## ordered ZnSe₀.₂Te₀.₈ (I4̄m2)
HISS results
calculated lowest direct bandgap: 2.459 eV

## scandium orthoaluminate (Pmc2₁)
PET-OMat-S (machine-learned potential) results
K0: 187 GPa
lab value: ScAlO3 (GdFeO3-type perovskite, Pnma): bulk modulus = 218 GPa (isothermal, from high-pressure compression)

## MoTi (Cmme)
GGA-PBEsol results
remark: without LO-TO splitting
highest phonon wavenumber at q = 0 (without LO–TO splitting): 232 cm⁻¹

## La₂Se₂HF (P6̄m2)
SCAN results
formation enthalpy: -2.55 eV atom⁻¹

## NiPd₂RuGe₂ (P4̄m2), ε_[001] = +1.5%, uniaxial
GGA-PBEsol results
lowest zone-center optical phonon frequency (negative if imaginary): 84.70 cm⁻¹

## GaCdSc₂ (Fm3̄m)
LDA results
lowest zone-center optical phonon frequency (negative if imaginary): 133.4 cm⁻¹

## MoHfVC₃ (P3̄m1)
PET-OMAD-S (machine-learned potential) results
arithmetic mean of the Voigt and Reuss shear moduli: 161.8 GPa
E_Hill: 407.7 GPa
C11: 492.3 GPa
C12: 163.3 GPa
C13: 196.1 GPa
C33: 450.5 GPa

## ordered AgGa₀.₅Al₀.₅O₂ (I4̄)
SevenNet-0 (machine-learned potential) results
V/N: 13.6 Å^3/atom

## W₃N₂ (R3̄m)
r2SCAN+SOC results
density of states N(E) averaged over approximately EF ± 0.2 eV: 0.447 states/eV per atom

## Ta₂Si₃C₅ (P3m1), ε_[0001] = -2.25%, uniaxial
HSE results
calculated band-gap energy: 0.00 eV

## CsSiS₃ (P1̄)
r²SCAN results
electron effective mass: 0.95 m₀

## PtSnTiS₆ (P3m1)
mBEEF results
electron effective mass: 1.01 m₀